Calculations on KTcP [P4/nmm, #129] with r²SCAN+rVV10 yield a colour CIELAB (L*) of 57, a colour CIELAB (a*) of 3, a colour CIELAB (b*) of -4 and a colour CIELAB (C*) of 5.
Calculations on TiNiCuIn [F-43m, #216] with r²SCAN yield a colour CIELAB (L*) of 72, a colour CIELAB (a*) of -4, a colour CIELAB (b*) of 1 and a colour CIELAB (C*) of 4.
With r²SCAN+rVV10, we obtain for SrCaRhGa [R3m, #160] a colour CIELAB (L*) of 77, a colour CIELAB (a*) of 2, a colour CIELAB (b*) of -1 and a colour CIELAB (C*) of 2.
Calculations on Ba2Sc2Bi2As [I4/mmm, #139] with r²SCAN+rVV10 yield a colour CIELAB (L*) of 69, a colour CIELAB (a*) of 1, a colour CIELAB (b*) of -3 and a colour CIELAB (C*) of 3.
Calculations on Ti4NbRh3 [P4/mmm, #123] with r²SCAN yield a colour CIELAB (L*) of 76, a colour CIELAB (a*) of 2, a colour CIELAB (b*) of 2 and a colour CIELAB (C*) of 3.
With r²SCAN, we obtain for HfRhIn5 [P4/mmm, #123] a colour CIELAB (L*) of 78, a colour CIELAB (a*) of 2, a colour CIELAB (b*) of 0.00 and a colour CIELAB (C*) of 2.
Calculations on BaCuGa6 [P4/mmm] with r²SCAN yield a colour CIELAB (L*) of 80, a colour CIELAB (a*) of 0.00, a colour CIELAB (b*) of -3 and a colour CIELAB (C*) of 3.
Calculations on Ba3Pd3In [Cmcm] with r²SCAN yield a colour CIELAB (L*) of 73, a colour CIELAB (a*) of 2, a colour CIELAB (b*) of 3 and a colour CIELAB (C*) of 3.
With r²SCAN, we obtain for Sc2PtSi [Amm2, #38] a colour CIELAB (L*) of 79, a colour CIELAB (a*) of -4, a colour CIELAB (b*) of 12 and a colour CIELAB (C*) of 12.
With r²SCAN+rVV10, we obtain for BaCaAg2Bi2 [P-3m1] a colour CIELAB (L*) of 77, a colour CIELAB (a*) of -1, a colour CIELAB (b*) of 1 and a colour CIELAB (C*) of 1.
With r²SCAN, we obtain for Mg3Ni2AuIn3 [P-62m] a colour CIELAB (L*) of 81, a colour CIELAB (a*) of 2, a colour CIELAB (b*) of -6 and a colour CIELAB (C*) of 7.
With r²SCAN+rVV10, we obtain for SbTe5 [P2/m] a colour CIELAB (L*) of 92, a colour CIELAB (a*) of 0.00, a colour CIELAB (b*) of 1 and a colour CIELAB (C*) of 1.
Calculations on Ca3In2Sn4 [C2/m] with r²SCAN yield a colour CIELAB (L*) of 79, a colour CIELAB (a*) of 0.00, a colour CIELAB (b*) of -4 and a colour CIELAB (C*) of 4.
Calculations on Mg2Ni2RhZn5 [P4/mbm, #127] with r²SCAN yield a colour CIELAB (L*) of 77, a colour CIELAB (a*) of -2, a colour CIELAB (b*) of 7 and a colour CIELAB (C*) of 7.
With r²SCAN, we obtain for Ba2RhZn6 [P-3m1] a colour CIELAB (L*) of 79, a colour CIELAB (a*) of 1, a colour CIELAB (b*) of 1 and a colour CIELAB (C*) of 1.
Calculations on RuRh2Pt [R-3m, #166] with r²SCAN yield a colour CIELAB (L*) of 91, a colour CIELAB (a*) of 0.00, a colour CIELAB (b*) of 3 and a colour CIELAB (C*) of 3.